First-principles data

## Ag in place of one Nb atom 4.6 Å below the Nb(110) surface
BEEF-vdW on rescaled rev-vdW-DF2 geometries results
remark: the same calculation in rev-vdW-DF2 missed its lab check on pure metals
substitution energy (Ag taken from solid Ag, Nb returned to solid Nb): 0.68 eV

## Si in place of one Ni atom 3.8 Å below the Ni-terminated δ-Ni2Si(100) surface, axes b < a < c, Si relaxes off the site
BEEF-vdW on rescaled rev-vdW-DF2 geometries results
remark: the same calculation in rev-vdW-DF2 missed its lab check on pure metals; the clean slab may be magnetic; run without spin, though it may be magnetic; a host atom moved far off its site
substitution energy (Si taken from solid Si, Ni returned to ferromagnetic solid Ni): 0.80 eV

## Ru in place of one Co atom 4.3 Å below the Co/Si-terminated CoSi(100) surface
r2SCAN+rVV10 on rescaled rev-vdW-DF2 geometries results
remark: the same calculation in rev-vdW-DF2 missed its lab check on pure metals; the slab may have a lower magnetic state; the clean slab may be magnetic
substitution energy (Ru taken from solid Ru, Co returned to ferromagnetic solid Co): 0.18 eV

## F in place of one N atom 4.8 Å below the N-terminated ε-TaN(10-11) surface
rev-vdW-DF2 results
remark: this method missed its lab check on pure metals
substitution energy (F taken from gaseous HF minus ½ H2, N returned to gaseous NH3 minus 3/2 H2): 3.69 eV

## Nb in place of one Co atom 0.7 Å below the Si-terminated CoSi2(111) surface
BEEF-vdW on rescaled rev-vdW-DF2 geometries results
remark: the same calculation in rev-vdW-DF2 missed its lab check on pure metals; the thin clean slab is slightly more stable with its upper planes slid
substitution energy (Nb taken from solid Nb, Co returned to ferromagnetic solid Co): 1.19 eV
segregation energy (from the like site 3.8 Å deep, negative if this site is favored): -0.71 eV

## one Hf atom replacing one Si atom 3.1 Å under the Si-terminated (011) face of PtSi, lattice parameters b < a < c
RPBE on rescaled rev-vdW-DF2 geometries results
remark: the same calculation in rev-vdW-DF2 missed its lab check on pure metals
substitution energy (Hf taken from solid Hf, Si returned to solid Si): -0.30 eV
segregation energy (from the like site 5.1 Å deep, negative if this site is favored): -0.46 eV

## As in place of one Si atom in the top plane of the Si-terminated tetragonal MoSi2(112) surface
rev-vdW-DF2 results
remark: this method missed its lab check on pure metals
substitution energy (As taken from gaseous AsH3 minus 3/2 H2, Si returned to solid Si): -1.35 eV
segregation energy (from the like site 4.4 Å deep, negative if this site is favored): -1.13 eV

## one In atom replacing one Si atom 4.5 Å under the Si-terminated (011) face of IrSi, lattice parameters b < a < c
BEEF-vdW on rescaled rev-vdW-DF2 geometries results
remark: the same calculation in rev-vdW-DF2 missed its lab check on pure metals; a whole plane shifted sideways, so it may depend on the slab's size
substitution energy (In taken from gaseous InH3 minus 3/2 H2, Si returned to solid Si): 0.20 eV

## (112) slab of tetragonal WSi2 with one B atom substituted at the W site 1.2 Å below its Si-terminated surface, boron relaxes away from the ideal site
RPBE on rescaled rev-vdW-DF2 geometries results
remark: the same calculation in rev-vdW-DF2 missed its lab check on pure metals; metastable, as a structure with a displaced host atom lies lower
substitution energy (B taken from gaseous BH3 minus 3/2 H2, W returned to solid W): 2.79 eV
segregation energy (from the like site 5.1 Å deep, negative if this site is favored): -0.80 eV

## Ge in place of one Ta atom 1.2 Å below the Si-terminated TaSi2(10-12) surface, Ge relaxes off the site
BEEF-vdW on rescaled rev-vdW-DF2 geometries results
remark: the same calculation in rev-vdW-DF2 missed its lab check on pure metals
substitution energy (Ge taken from solid Ge, Ta returned to solid Ta): 1.99 eV
segregation energy (from the like site 4.2 Å deep, negative if this site is favored): -2.50 eV

## Br in place of one Al atom 2.2 Å below the Al/Ir-terminated IrAl(110) surface
rev-vdW-DF2 results
remark: this method missed its lab check on pure metals
substitution energy (Br taken from gaseous HBr minus ½ H2, Al returned to solid Al): 6.00 eV
segregation energy (from the like site 4.4 Å deep, negative if this site is favored): -0.90 eV

## substitutional W on the Nb site in amorphous NbN, averaged over the different sites
PBEsol on r2SCAN geometries results
remark: not checked against measurements; a learned potential made the glass
substitution energy (against bulk W and bulk Nb): 1.67 eV

## Ru(0001) slab with a single Sn-for-Ru substitution at 4.2 Å depth
RPBE on rescaled rev-vdW-DF2 geometries results
remark: the same calculation in rev-vdW-DF2 missed its lab check on pure metals
substitution energy (Sn taken from solid α-Sn, Ru returned to solid Ru): 0.84 eV

## Al in place of one Si atom 2.5 Å below the Ni/Si-terminated NiSi(111) surface, axes b < a < c
BEEF-vdW on rescaled rev-vdW-DF2 geometries results
remark: the same calculation in rev-vdW-DF2 missed its lab check on pure metals
substitution energy (Al taken from solid Al, Si returned to solid Si): -0.07 eV
segregation energy (from the like site 4.9 Å deep, negative if this site is favored): 0.06 eV

## Cu(110) slab with a single S-for-Cu substitution at 2.5 Å depth
r2SCAN+rVV10 on rescaled rev-vdW-DF2 geometries results
remark: the same calculation in rev-vdW-DF2 missed its lab check on pure metals
substitution energy (S taken from gaseous H2S minus H2, Cu returned to solid Cu): 0.70 eV
segregation energy (from the like site 3.7 Å deep, negative if this site is favored): -0.06 eV

## Ge_Si defect 4.2 Å beneath the Si-terminated MnP-type RhSi(011) surface, lattice parameters b < a < c
BEEF-vdW on rescaled rev-vdW-DF2 geometries results
remark: the same calculation in rev-vdW-DF2 missed its lab check on pure metals
substitution energy (Ge taken from solid Ge, Si returned to solid Si): 0.66 eV